First-principles data

According to HSE06 + SOC, holes in BaAgGaF6 [P312] (remark: The holes are so heavy that they may hop rather than move in bands, which the calculation assumes) has a thermopower at 600 K for a doping level of 1e+18 cm⁻³ of 866 μV K⁻¹, a thermopower at 600 K for a doping level of 1e+19 cm⁻³ of 667 μV K⁻¹, a thermopower at 600 K for a doping level of 1e+20 cm⁻³ of 469 μV K⁻¹ and a thermopower at 600 K for a doping level of 1e+21 cm⁻³ of 269 μV K⁻¹.
At the HSE06 + SOC level, holes in RbBS2 [R-3c] shows a thermopower at 600 K for a doping level of 1e+18 cm⁻³ of 662 μV K⁻¹, a thermopower at 600 K for a doping level of 1e+19 cm⁻³ of 464 μV K⁻¹, a thermopower at 600 K for a doping level of 1e+20 cm⁻³ of 269 μV K⁻¹ and a thermopower at 600 K for a doping level of 1e+21 cm⁻³ of 100 μV K⁻¹.
At the r²SCAN + SOC level, holes in Sr2PN3 [Cmce] shows a thermopower at 600 K for a doping level of 1e+18 cm⁻³ of 655 μV K⁻¹, a thermopower at 600 K for a doping level of 1e+19 cm⁻³ of 458 μV K⁻¹, a thermopower at 600 K for a doping level of 1e+20 cm⁻³ of 268 μV K⁻¹ and a thermopower at 600 K for a doping level of 1e+21 cm⁻³ of 110 μV K⁻¹.
At the HSE06 + SOC level, electrons as charge carriers in triclinic Al11 N1 O15 [P1, No. 1] shows a thermopower at 600 K for a doping level of 1e+18 cm⁻³ of -462 μV K⁻¹, a thermopower at 600 K for a doping level of 1e+19 cm⁻³ of -267 μV K⁻¹ and a thermopower at 600 K for a doping level of 1e+20 cm⁻³ of -102 μV K⁻¹.